{"compound": "Bi12GeO20(110) covered by YSi(010)", "method": "r²SCAN+rVV10", "remark": "this method failed a lab check: work of separation", "work of separation [J m⁻²]": 2.21}
{"compound": "triclinic HfZrO4(101) [baddeleyite (-101)] covered by VFeSb(110)", "method": "r²SCAN+rVV10", "work of separation [J m⁻²]": 1.52, "minimum interfacial distance [Å]": 1.83, "interface dipole [eV]": 0.728}
{"compound": "Fm-3m ScSb(100) on R32 Ni3Se2(10-11)", "method": "r²SCAN+rVV10", "work of separation [J m⁻²]": 1.42, "minimum interfacial distance [Å]": 2.59, "contact potential difference (CPD) [eV]": -0.319}
{"compound": "I41/amd Sn(100) on Pm-3m PrCd(100)", "method": "r²SCAN+rVV10", "work of separation [J m⁻²]": 2.09, "minimum interfacial distance [Å]": 2.98, "contact potential difference (CPD) [eV]": 1.14}
{"compound": "Gd2O3(110) covered by Ni3Se2(10-11)", "method": "r²SCAN+rVV10", "remark": "this method failed a lab check: work of separation", "work of separation [J m⁻²]": 0.858}
{"compound": "Fm-3m BaO(100) on C2/c Ta2O5(110)", "method": "r²SCAN+rVV10", "work of separation [J m⁻²]": 1.57, "minimum interfacial distance [Å]": 1.93, "interface dipole [eV]": -2.74}
{"compound": "NbO(100) covered by V(100)", "method": "r²SCAN+rVV10", "work of separation [J m⁻²]": 5.86, "minimum interfacial distance [Å]": 2.08, "contact potential difference (CPD) [eV]": 0.451}
{"compound": "Fm-3m Co2FeSi(110) on Fm-3m Co2FeAl(110)", "method": "r²SCAN+rVV10", "work of separation [J m⁻²]": 5.64, "minimum interfacial distance [Å]": 2.36, "contact potential difference (CPD) [eV]": 0.0565}
{"compound": "P-3m1 Sb2Te(0001) on Pnma NiGe(001)", "method": "r²SCAN+rVV10", "work of separation [J m⁻²]": 1.03, "minimum interfacial distance [Å]": 2.51, "contact potential difference (CPD) [eV]": -0.250}
{"compound": "KGa3(112) covered by NbIr3(100)", "method": "r²SCAN+rVV10", "remark": "this method failed a lab check: work of separation", "work of separation [J m⁻²]": 3.65}
{"compound": "Ta3N5(110) covered by K3OI(100)", "method": "r²SCAN+rVV10", "work of separation [J m⁻²]": 2.05, "minimum interfacial distance [Å]": 1.94, "interface dipole [eV]": -4.14}
{"compound": "CdCl2(0001) covered by SrCaGe(100)", "method": "r²SCAN+rVV10", "work of separation [J m⁻²]": 0.376, "minimum interfacial distance [Å]": 2.97, "interface dipole [eV]": -1.63}
{"compound": "SnSe(010) (Cmcm) covered by AgAlSe2(101)", "method": "r²SCAN+rVV10", "work of separation [J m⁻²]": 0.418, "minimum interfacial distance [Å]": 2.45, "interface dipole [eV]": 1.28}
{"compound": "PbSe(110) covered by cubic HfO2(110), fit 2", "method": "r²SCAN+rVV10", "work of separation [J m⁻²]": 0.841, "minimum interfacial distance [Å]": 2.25, "interface dipole [eV]": -0.942}
{"compound": "KNdTe2(10-14) covered by SrTe(100)", "method": "r²SCAN+rVV10", "work of separation [J m⁻²]": 0.797, "minimum interfacial distance [Å]": 3.25, "interface dipole [eV]": -0.220}
{"compound": "TaB2(10-11) covered by Li(110)", "method": "r²SCAN+rVV10", "work of separation [J m⁻²]": 2.22, "minimum interfacial distance [Å]": 2.23, "contact potential difference (CPD) [eV]": -1.29}
{"compound": "Ru2Si(100) covered by Sn(100), fit 2", "method": "r²SCAN+rVV10", "work of separation [J m⁻²]": 3.62, "minimum interfacial distance [Å]": 2.55, "contact potential difference (CPD) [eV]": -0.214}
{"compound": "BeAl2O4(010) covered by NbC(100)", "method": "r²SCAN+rVV10", "remark": "this method failed a lab check: work of separation", "work of separation [J m⁻²]": 1.41}
{"compound": "La2GeI2(0001) covered by MgTiO3(0001)", "method": "r²SCAN+rVV10", "work of separation [J m⁻²]": 0.280, "minimum interfacial distance [Å]": 3.21, "interface dipole [eV]": 0.371}
{"compound": "rhombohedral MoS2(0001) covered by cubic NbN(100)", "method": "r²SCAN+rVV10", "remark": "this method failed a lab check: work of separation", "work of separation [J m⁻²]": 0.885}
{"compound": "PbSe(100) covered by MgSe(100)", "method": "r²SCAN+rVV10", "work of separation [J m⁻²]": 0.382, "minimum interfacial distance [Å]": 2.97, "interface dipole [eV]": -0.0729}
{"compound": "P4/nmm BaZrN2(001) on P-42m AgIn5Se8(001)", "method": "r²SCAN+rVV10", "work of separation [J m⁻²]": 0.730, "minimum interfacial distance [Å]": 2.12, "interface dipole [eV]": -2.21}
{"compound": "Cu2MgSiS4(110) covered by ThSiO4(110)", "method": "r²SCAN+rVV10", "work of separation [J m⁻²]": 0.949, "minimum interfacial distance [Å]": 1.98, "interface dipole [eV]": -0.540}
{"compound": "AgYTe2(001) covered by TaB(010)", "method": "r²SCAN+rVV10", "remark": "this method failed a lab check: work of separation", "work of separation [J m⁻²]": 2.25}
{"compound": "AgInO2(11-20) covered by AlInN2(010) [wurtzite (10-10)]", "method": "r²SCAN+rVV10", "work of separation [J m⁻²]": 2.31, "minimum interfacial distance [Å]": 2.09, "interface dipole [eV]": 0.704}
{"compound": "CaS(100) covered by K3OI(100)", "method": "r²SCAN+rVV10", "work of separation [J m⁻²]": 0.673, "minimum interfacial distance [Å]": 2.20, "interface dipole [eV]": -1.75}
{"compound": "Fm-3m Al(110) on Amm2 La4O4Se3(100)", "method": "r²SCAN+rVV10", "remark": "this method failed a lab check: work of separation", "work of separation [J m⁻²]": 0.876}
{"compound": "PtTe2(0001) covered by Mg(0001)", "method": "r²SCAN+rVV10", "work of separation [J m⁻²]": 0.769, "minimum interfacial distance [Å]": 2.84, "contact potential difference (CPD) [eV]": -0.645}
{"compound": "P6/mmm YSi2(10-10) on Pm-3m Ni3Ge(100)", "method": "r²SCAN+rVV10", "work of separation [J m⁻²]": 4.52, "minimum interfacial distance [Å]": 2.13, "contact potential difference (CPD) [eV]": -0.582}
{"compound": "MgO(100) covered by RbH(100), fit 2", "method": "r²SCAN+rVV10", "work of separation [J m⁻²]": 0.289, "minimum interfacial distance [Å]": 2.24, "interface dipole [eV]": -1.10}
{"compound": "Cmcm VB(010) on Ccce AuSn4(010)", "method": "r²SCAN+rVV10", "work of separation [J m⁻²]": 3.47, "minimum interfacial distance [Å]": 2.72, "contact potential difference (CPD) [eV]": -0.111}
{"compound": "RbErO2(0001) covered by NaErS2(0001), fit 2", "method": "r²SCAN+rVV10", "work of separation [J m⁻²]": 1.21, "minimum interfacial distance [Å]": 2.33, "interface dipole [eV]": 2.15}